Computed values

Task: estimate the HSE06 on r²SCAN+rVV10 geometries result for an isolated slab with 6 metal-atom layers built from bulk P42/nmc ZrO$_2$ in the (110) orientation (indexed on a 3.6 × 3.6 × 5.2 Å cell, 2×1 cell, bare, held to its symmetry) (remark: not checked against measurements; keeps its phase only while its symmetry is held).
Answer: surface formation energy (mean of both faces) 1.62 J m-2, total energy relative to the bulk m-phase (P21/c) 541.4 meV per cation and magnitude of the vacuum potential step across the slab 0.00 eV

Task: estimate the PBEsol on r²SCAN+rVV10 geometries result for a free-standing (101) film of 8 cation layers cut from tetragonal (P42/nmc) HfO2 (indexed on a 3.6 × 3.6 × 5.2 Å cell, bare) (remark: not checked against measurements).
Answer: surface formation energy (mean of both faces) 1.24 J m-2, total energy relative to the bulk m-phase (P21/c) 351.3 meV per cation, bulk energy of the parent phase with respect to monoclinic P21/c bulk 134.8 meV per cation and magnitude of the vacuum potential step across the slab 0.00 eV

Task: estimate the HSE06 on r²SCAN+rVV10 geometries result for a free-standing (011) film of 8 cation layers cut from polar orthorhombic (Pca21) Hf0.5Zr0.5O2 (polar axis c, Hf and Zr in alternate planes, with 1 × (Cl⁻ added on the positive face and H⁺ added on the negative face) per 37 Å² cell) (remark: not checked against measurements).
Answer: surface formation energy (mean of both faces, relative to the crystal and free HCl at 0 K) 0.99 J m-2, E$_{rel}$ w.r.t. monoclinic P21/c bulk and HCl(g) at 0 K 356.5 meV per cation and bulk energy of the parent phase with respect to monoclinic P21/c bulk 66.5 meV per cation